Calculated properties

According to r2SCAN+U, the neutral O vacancy (V_{O}) in Li4Mn2Si3O10 (C2/c, no. 15) (O-rich) has an energy of formation of 5.61 eV.
According to r²SCAN, a dilute Te dopant in Nb2V2C3 (C2/m, no. 12) has a dilute heat of solution of Te of 5.50 eV, an enthalpy of solution of Te at saturation of 6.44 eV and a volume change per Te solute atom of 7.3 Å³.
At the r²SCAN level, LaSm3O6 (Cm, no. 8) shows a B_0 of 138 GPa.
According to r²SCAN, the (10-14) surface plane of Tm2GeTe (R-3m, no. 166) has a work function Φ of 3.96 eV.